{"compound": "(0 1 0) orthorhombic Cd6SSe5 surface", "space_group": "Cmmm", "system": "film thickness 16.8 Å", "method": "DFT (r2SCAN)", "average nearest-neighbor distance ⟨dNN⟩ [angstrom]": 2.758, "slab thickness between the outermost nuclei [angstrom]": 14.27, "shortest interatomic distance [angstrom]": 2.604}
{"compound": "trigonal NiCoFeMn", "space_group": "P3m1", "method": "PET-OMat-S (machine-learned potential)", "remark": "without LO-TO splitting", "highest optical phonon frequency at Γ [cm⁻¹]": 311}
{"compound": "(0 1 0) monoclinic Sr6GeN2 surface", "space_group": "C2/m", "system": "film thickness 10.5 Å", "method": "optB88-vdW", "remark": "doubtful: it includes the strain energy of another functional's geometry", "surface energy per unit area [J m-2]": 0.51}
{"compound": "Ti3Cu2O", "space_group": "P4132", "system": "(001) surface, 8.3 Å film", "method": "DFT-PBEsol", "electronic density of states near the Fermi level (within about 0.2 eV) [states/eV per atom]": 1.004}